crystal  case  method  remark  result
the reaction Ru(acac)2(CO)2* → Ru(CH3C(O)CHC(CH2)O)(acac)(CO)2* + H* on Ru(0001) precovered with 3.8 NH per nm²  1.59 nm² cell, acac: acetylacetonate  harmonic transition-state theory on optB88-vdW//rev-vdW-DF2  the same calculation in rev-vdW-DF2 missed its lab check on clean surfaces' barriers; may be too fast, as any rise to the separated fragments isn't counted  base-10 logarithm of the forward reaction rate constant in s⁻¹ at 200 °C 12.5; base-10 logarithm of the forward reaction rate constant in s⁻¹ at 300 °C 12.8; base-10 logarithm of the forward reaction rate constant in s⁻¹ at 400 °C 12.9
the reaction MoCp(CO)2(NO)* + O* → Mo(CO)2(NO)* + cyclo[CH(O)CHCHCHCH]* on Mo(110) precovered with 4.6 O per nm²  1.75 nm² cell  harmonic transition-state theory on r2SCAN+rVV10//rev-vdW-DF2  the same calculation in rev-vdW-DF2 missed its lab check on clean surfaces' barriers; only an estimate, as no saddle converged; may be too fast, as any rise to the separated fragments isn't counted; further bonds break past the saddle  log₁₀(k_1/s⁻¹), forward step, per site with θ = 1 for each adsorbed reactant, T = 200 °C -36.4; log₁₀(k_1/s⁻¹), forward step, per site with θ = 1 for each adsorbed reactant, T = 300 °C -27.5; log₁₀(k_1/s⁻¹), forward step, per site with θ = 1 for each adsorbed reactant, T = 400 °C -21.3